DFT results

* CF₂ adsorbed on TiN(111) terminated by a NH monolayer that continues the N sublattice, adsorbed as the whole molecule, 1.08 per square nanometre: rev-vdW-DF2 (remark: an idealized termination; at best metastable, as a reacted form is lower in r2SCAN+rVV10) shortest bond from adsorbate C to surface Ti 2.13 Å